First-principles data

Compound; Symmetry; System; Method; MLIP migration energy for vacancy-mediated Al diffusion along the most favorable pathway [eV]
GdAl4; Imma; ion: Al, by: vacancy, directions: 1; a learned potential (on structures that it relaxed and DFT didn't); 0.23